{"compound": "C", "space_group": "Fd-3m", "system": "S on C's site next to S on C's site, charge +1, spin 1/2, about C2h symmetry, nucleus: C with 4 C at 1.52 to 1.56 Å, 2.91 Å from the atom with the most spin, mean of 4 alike", "method": "DD-PBE0 on HSE06 geometries", "A_iso(¹³C) [MHz]": 11.6, "dipolar ¹³C hyperfine coupling constant T (A∥ = a_iso + 2T) [MHz]": 0.49, "local spin population from Voronoi analysis [electrons]": 0.003}
{"compound": "4H-SiC", "space_group": "P63mc", "system": "Tc on Si's site, 4H polytype, charge +1, spin 1, on the quasi-cubic site of Si, about C3v symmetry, nucleus: C with 4 Si at 1.88 to 1.89 Å, 4.81 Å from the atom with the most spin, mean of 3 alike", "method": "r2SCAN on HSE06 geometries", "remark": "in a test radical the isotropic part was over 25% off the all-electron value", "A_iso(¹³C) [MHz]": 1.45, "dipolar ¹³C hyperfine coupling constant T (A∥ = a_iso + 2T) [MHz]": 0.41}